Computed values

La_Hf-Zr_Hf in baddeleyite-type HfO2 (charge state -1) was studied in DFT-r2SCAN (remark: such values missed their lab check, which had only other elements; the frozen core may make Hf's shifts 10 to 20% too large), where its Hf 4f XPS binding energy shift from the pristine host (initial-state approximation, one atom 2.8 Å away from the defect center) equals -0.28 eV and its Hf 4f XPS binding energy shift from the pristine host (initial-state approximation, one atom 3.2 Å away from the defect center) equals -0.33 eV.